hydroxylated α-cristobalite SiO<sub>2</sub>(101) (single silanols, 4.9 OH/nm²), band of the symmetric N-C stretch of CH3 bonded to N (one mode per cell) at the reacting site after the step O-H* + SiMe2(NMe2)2 → O-SiMe2(NMe2)* + HNMe2, 1.6 nm² supercell
functional: r²SCAN+rVV10
remark: the product may have lower forms
mean length of the stretching bonds: 1.469 Å
Cartesian force constant between the bond's two atoms (along the bond): 18.7 eV/Å²
share of the named motion in the band: 68 %